Relaxed structures from a DFT study of N on O's site next to Sn on Hf's site in HfO2 (P21/c); at a 3-fold site of O

They can include metastable forms, forms that only their symmetry keeps from distorting, and reference structures, such as a clean host or a free molecule. Many lattices were held, and may come from another functional. Learned potentials proposed many of the starting structures, and made any amorphous part.

A supercell with the defect (31 Hf, 1 N, 63 O and 1 Sn atoms, charge +2, net moment 1 μB), relaxed in r2SCAN:
96
Lattice="1.7293 0 -10.4475 9.3624 0 5.2101 -5.1136 -10.3633 0.0068" pbc="T T T"
Hf 0.36 -2.417 -9.368
Hf -2.617 -10.316 -8.94
N -1.296 -8.655 -8.683
O -0.733 -6.018 -8.617
O 4.323 -0.838 -8.634
O 1.155 -9.026 -7.907
O 1.051 -3.827 -7.927
O 1.585 -6.495 -7.696
O 1.545 -1.324 -7.702
O -1.459 -9.111 -7.366
O 3.38 -4.267 -7.032
Hf 5.07 -5.369 -6.757
Hf -0.036 -5.377 -6.727
Hf 5.199 -0.241 -6.748
Hf 2.242 -7.994 -6.28
Hf 2.191 -2.795 -6.286
Hf 7.303 -2.833 -6.327
O 3.957 -6.91 -6.021
O -1.258 -6.824 -5.97
O 3.861 -1.579 -6.014
O 0.657 -9.12 -5.328
O 5.944 -9.099 -5.335
O 0.629 -3.922 -5.318
O 5.714 -3.922 -5.339
O 1.106 -6.456 -5.106
O 6.273 -6.452 -5.133
O 6.237 -1.268 -5.129
O 1.093 -1.246 -5.11
O -2.108 -8.78 -4.578
O 2.994 -8.666 -4.41
O 8.027 -3.467 -4.438
O 2.939 -3.447 -4.423
Hf -0.459 -7.568 -4.147
Hf 4.685 -7.546 -4.127
Hf -0.458 -2.396 -4.132
Hf 4.648 -2.351 -4.13
Hf -3.367 -10.159 -3.703
Hf 1.764 -10.152 -3.688
Hf 1.751 -4.972 -3.703
Hf 6.873 -4.963 -3.699
O 3.488 -6.048 -3.442
O 3.454 -0.873 -3.375
O 8.609 -0.866 -3.426
O -1.717 -6.175 -3.334
O 0.179 -9.031 -2.717
O 5.354 -9.048 -2.695
O 0.154 -3.887 -2.712
O 5.297 -3.835 -2.73
O 0.66 -6.519 -2.508
O 5.786 -6.497 -2.523
O 0.682 -1.357 -2.513
O 5.787 -1.323 -2.51
O -2.643 -9.46 -1.776
O 2.488 -9.496 -1.8
O 2.492 -4.311 -1.822
O 7.613 -4.292 -1.822
Hf -0.916 -5.44 -1.504
Hf 4.203 -5.373 -1.547
Hf 4.209 -0.204 -1.515
Hf 9.304 -0.215 -1.513
Hf 1.303 -7.986 -1.102
Hf 6.368 -7.899 -1.055
Hf 1.308 -2.829 -1.104
Hf 6.425 -2.803 -1.097
O 3.038 -6.904 -0.837
O 3.02 -1.707 -0.799
O 8.148 -1.728 -0.807
O -2.103 -6.992 -0.644
O -0.281 -9.093 -0.075
O 4.854 -9.086 -0.119
O -0.264 -3.94 -0.107
O 4.854 -3.921 -0.117
O 0.262 -6.416 0.105
O 5.355 -6.439 0.085
O 0.194 -1.302 0.082
O 5.353 -1.25 0.104
O 2.043 -8.628 0.796
O 7.188 -3.486 0.8
O 2.054 -3.434 0.798
Hf 3.739 -7.549 1.057
Hf 3.78 -2.37 1.063
Hf -1.195 -7.505 1.201
Hf 0.918 -10.152 1.516
Hf 6.007 -4.959 1.515
Hf 0.893 -4.924 1.525
O 2.606 -6.02 1.793
O 7.74 -0.874 1.791
O 4.417 -9.026 2.457
O 4.444 -3.842 2.486
O 4.892 -6.509 2.677
O 4.925 -1.334 2.716
O 1.689 -9.497 3.43
O 6.732 -4.363 3.424
Hf 8.481 -0.238 3.661
Sn 5.544 -7.9 4.011
O 7.284 -1.744 4.383

A supercell with the defect (31 Hf, 1 N, 63 O and 1 Sn atoms, charge +2, net moment 1 μB), relaxed in HSE06:
96
Lattice="1.7293 0 -10.4475 9.3624 0 5.2101 -5.1136 -10.3633 0.0068" pbc="T T T"
Hf -2.616 -10.323 -8.937
N -1.285 -8.676 -8.681
O -0.743 -6.029 -8.601
O 4.31 -0.862 -8.608
O 1.164 -9.028 -7.914
O 1.063 -3.828 -7.936
O 1.571 -6.495 -7.691
O 1.537 -1.32 -7.695
O -1.451 -9.104 -7.379
O 3.391 -4.252 -7.051
Hf 5.066 -5.37 -6.756
Hf -0.042 -5.376 -6.728
Hf 5.196 -0.247 -6.744
Hf 2.246 -7.997 -6.281
Hf 2.197 -2.796 -6.287
Hf 7.308 -2.835 -6.328
O 3.942 -6.89 -6.001
O -1.267 -6.811 -5.956
O 3.856 -1.572 -5.997
O 0.669 -9.12 -5.335
O 5.968 -9.098 -5.343
O 0.639 -3.919 -5.327
O 5.726 -3.921 -5.347
O 1.094 -6.457 -5.099
O 6.26 -6.453 -5.126
O 6.227 -1.271 -5.123
O 1.083 -1.247 -5.104
O -2.104 -8.786 -4.589
O 8.039 -3.486 -4.458
O 3.01 -8.686 -4.432
O 2.95 -3.463 -4.442
Hf 9.715 -2.419 -4.16
Hf -0.465 -7.567 -4.146
Hf 4.68 -7.542 -4.127
Hf -0.463 -2.394 -4.134
Hf 4.644 -2.351 -4.129
Hf -3.361 -10.157 -3.705
Hf 1.77 -10.151 -3.689
Hf 1.754 -4.971 -3.705
Hf 6.877 -4.963 -3.7
O 3.475 -6.065 -3.423
O 3.444 -0.886 -3.36
O 8.598 -0.886 -3.407
O -1.722 -6.184 -3.32
O 0.191 -9.032 -2.725
O 5.367 -9.049 -2.702
O 0.165 -3.888 -2.72
O 5.307 -3.836 -2.738
O 0.649 -6.517 -2.5
O 5.774 -6.493 -2.516
O 0.671 -1.354 -2.507
O 5.776 -1.321 -2.504
O 2.502 -9.476 -1.821
O -2.633 -9.443 -1.794
O 2.504 -4.291 -1.843
O 7.624 -4.275 -1.84
Hf -0.919 -5.441 -1.505
Hf 4.196 -5.371 -1.548
Hf 4.203 -0.204 -1.516
Hf 9.3 -0.215 -1.513
Hf 1.307 -7.987 -1.103
Hf 6.368 -7.892 -1.052
Hf 1.312 -2.829 -1.106
Hf 6.429 -2.803 -1.098
O 3.025 -6.885 -0.817
O 3.005 -1.686 -0.778
O 8.135 -1.707 -0.787
O -2.116 -6.985 -0.634
O -0.272 -9.09 -0.082
O 4.864 -9.083 -0.126
O -0.253 -3.937 -0.115
O 4.865 -3.919 -0.125
O 0.249 -6.417 0.112
O 5.347 -6.444 0.091
O 0.182 -1.301 0.091
O 5.339 -1.251 0.111
O 2.055 -8.649 0.774
O 2.068 -3.456 0.776
O 7.198 -3.502 0.78
Hf 3.735 -7.551 1.058
Hf 3.774 -2.37 1.063
Hf -1.2 -7.501 1.204
Hf 0.921 -10.151 1.515
Hf 6.014 -4.958 1.514
Hf 0.899 -4.924 1.524
O 2.595 -6.04 1.813
O 7.726 -0.893 1.811
O 4.426 -9.029 2.448
O 4.456 -3.846 2.478
O 4.885 -6.512 2.688
O 4.915 -1.334 2.725
O 1.703 -9.477 3.408
O 6.744 -4.348 3.406
Hf 8.477 -0.239 3.658
Sn 5.546 -7.9 4.007
O 7.272 -1.727 4.401

A supercell with the defect (31 Hf, 1 N, 63 O and 1 Sn atoms, charge +2, net moment 1 μB), relaxed in PBEsol:
96
Lattice="1.7293 0 -10.4475 9.3624 0 5.2101 -5.1136 -10.3633 0.0068" pbc="T T T"
Hf 0.364 -2.41 -9.368
Hf -2.618 -10.307 -8.941
N -1.29 -8.656 -8.682
O -0.74 -6.025 -8.615
O 4.321 -0.838 -8.627
O 1.154 -9.028 -7.9
O 1.05 -3.828 -7.926
O 1.583 -6.497 -7.696
O 1.544 -1.326 -7.705
O -1.447 -9.103 -7.374
O 3.38 -4.269 -7.033
Hf 5.07 -5.373 -6.756
Hf -0.034 -5.383 -6.727
Hf 5.203 -0.247 -6.743
Hf 2.24 -8 -6.278
Hf 2.189 -2.8 -6.288
Hf 7.302 -2.839 -6.326
O 3.952 -6.909 -6.019
O -1.261 -6.825 -5.97
O 3.861 -1.583 -6.014
O 0.658 -9.121 -5.323
O 5.938 -9.099 -5.336
O 0.629 -3.923 -5.318
O 5.715 -3.921 -5.336
O 1.103 -6.456 -5.107
O 6.268 -6.444 -5.137
O 6.239 -1.268 -5.129
O 1.093 -1.246 -5.113
O -2.105 -8.78 -4.582
O 2.996 -8.666 -4.41
O 8.032 -3.469 -4.439
O 2.941 -3.447 -4.424
Hf -0.459 -7.563 -4.146
Hf 4.686 -7.541 -4.126
Hf -0.455 -2.391 -4.133
Hf 4.65 -2.346 -4.13
Hf -3.369 -10.154 -3.707
Hf 1.761 -10.146 -3.687
Hf 1.749 -4.967 -3.704
Hf 6.869 -4.957 -3.699
O 3.486 -6.047 -3.441
O 3.453 -0.872 -3.375
O 8.607 -0.865 -3.425
O -1.718 -6.172 -3.335
O 0.18 -9.03 -2.714
O 5.356 -9.045 -2.693
O 0.155 -3.886 -2.71
O 5.297 -3.833 -2.728
O 0.659 -6.52 -2.51
O 5.784 -6.495 -2.525
O 0.682 -1.358 -2.516
O 5.786 -1.324 -2.51
O -2.639 -9.465 -1.784
O 2.49 -9.496 -1.8
O 2.494 -4.311 -1.824
O 7.615 -4.294 -1.823
Hf -0.912 -5.444 -1.505
Hf 4.204 -5.377 -1.547
Hf 4.212 -0.209 -1.514
Hf 9.305 -0.22 -1.514
Hf 1.299 -7.99 -1.102
Hf 6.363 -7.901 -1.056
Hf 1.306 -2.832 -1.105
Hf 6.422 -2.808 -1.097
O 3.036 -6.905 -0.838
O 3.018 -1.707 -0.797
O 8.146 -1.728 -0.806
O -2.096 -6.991 -0.645
O -0.279 -9.096 -0.071
O 4.855 -9.088 -0.118
O -0.263 -3.939 -0.106
O 4.854 -3.922 -0.114
O 0.263 -6.415 0.103
O 5.355 -6.439 0.081
O 0.196 -1.299 0.079
O 5.352 -1.25 0.104
O 2.044 -8.628 0.795
O 7.19 -3.485 0.798
O 2.056 -3.435 0.797
Hf 3.74 -7.545 1.056
Hf 3.78 -2.366 1.065
Hf -1.197 -7.509 1.206
Hf 0.916 -10.149 1.517
Hf 6.006 -4.953 1.515
Hf 0.89 -4.922 1.523
O 2.604 -6.019 1.793
O 7.738 -0.874 1.791
O 4.416 -9.027 2.453
O 4.444 -3.841 2.488
O 4.888 -6.507 2.672
O 4.926 -1.336 2.716
O 1.689 -9.498 3.428
O 6.734 -4.362 3.422
Hf 8.483 -0.243 3.66
Sn 5.546 -7.902 4.011
O 7.283 -1.743 4.385

A supercell with the defect (31 Hf, 1 N, 63 O and 1 Sn atoms, charge +2, net moment 1 μB), relaxed in RPBE:
96
Lattice="1.7293 0 -10.4475 9.3624 0 5.2101 -5.1136 -10.3633 0.0068" pbc="T T T"
Hf 0.367 -2.412 -9.368
Hf -2.612 -10.304 -8.947
N -1.309 -8.624 -8.684
O 4.346 -0.802 -8.67
O -0.718 -5.996 -8.646
O 1.147 -9.023 -7.899
O 1.035 -3.821 -7.917
O 1.601 -6.496 -7.702
O 1.563 -1.325 -7.711
O -1.456 -9.102 -7.368
O 3.36 -4.296 -6.999
Hf 5.074 -5.37 -6.755
Hf 5.205 -0.238 -6.752
Hf -0.033 -5.38 -6.728
Hf 2.241 -7.993 -6.278
Hf 2.186 -2.795 -6.285
Hf 7.301 -2.833 -6.324
O 3.982 -6.946 -6.054
O -1.25 -6.838 -5.986
O 3.867 -1.587 -6.04
O 0.641 -9.123 -5.322
O 5.915 -9.097 -5.327
O 0.615 -3.928 -5.31
O 5.698 -3.924 -5.328
O 1.119 -6.454 -5.115
O 6.29 -6.447 -5.139
O 6.252 -1.264 -5.137
O 1.106 -1.242 -5.119
O -2.112 -8.777 -4.566
O 2.968 -8.629 -4.372
O 2.919 -3.419 -4.393
O 8.005 -3.429 -4.401
Hf -0.456 -7.567 -4.148
Hf 4.69 -7.549 -4.126
Hf -0.454 -2.397 -4.133
Hf 4.651 -2.349 -4.13
Hf -3.372 -10.16 -3.699
Hf 1.759 -10.151 -3.688
Hf 1.75 -4.973 -3.702
Hf 6.87 -4.961 -3.698
O 3.511 -6.015 -3.477
O 8.635 -0.827 -3.462
O -1.711 -6.161 -3.351
O 3.468 -0.852 -3.394
O 0.163 -9.029 -2.709
O 5.342 -9.046 -2.684
O 0.136 -3.887 -2.704
O 5.281 -3.83 -2.721
O 0.673 -6.524 -2.518
O 5.798 -6.499 -2.529
O 0.697 -1.365 -2.522
O 5.803 -1.328 -2.519
O 2.463 -9.534 -1.763
O 2.469 -4.349 -1.788
O 7.593 -4.323 -1.793
O -2.663 -9.494 -1.742
Hf -0.914 -5.441 -1.504
Hf 4.207 -5.375 -1.547
Hf 4.213 -0.207 -1.513
Hf 9.307 -0.216 -1.515
Hf 1.299 -7.987 -1.102
Hf 6.363 -7.903 -1.053
Hf 1.304 -2.831 -1.104
Hf 6.421 -2.805 -1.097
O 3.061 -6.943 -0.873
O 8.173 -1.766 -0.843
O 3.041 -1.742 -0.829
O -2.082 -7.01 -0.664
O -0.294 -9.099 -0.067
O 4.841 -9.091 -0.107
O -0.279 -3.943 -0.097
O 4.839 -3.926 -0.107
O 0.279 -6.413 0.095
O 5.366 -6.434 0.081
O 0.211 -1.295 0.069
O 5.369 -1.248 0.096
O 2.016 -8.59 0.833
O 7.168 -3.457 0.833
O 2.029 -3.397 0.834
Hf 3.739 -7.547 1.058
Hf 3.782 -2.371 1.062
Hf -1.192 -7.512 1.197
Hf 0.916 -10.154 1.516
Hf 6.001 -4.958 1.519
Hf 0.887 -4.924 1.527
O 2.628 -5.983 1.759
O 7.767 -0.836 1.754
O 4.403 -9.023 2.466
O 4.428 -3.837 2.496
O 4.899 -6.512 2.667
O 4.939 -1.338 2.707
O 1.664 -9.536 3.468
O 6.708 -4.395 3.459
Hf 8.486 -0.237 3.661
Sn 5.544 -7.903 4.018
O 7.308 -1.778 4.348
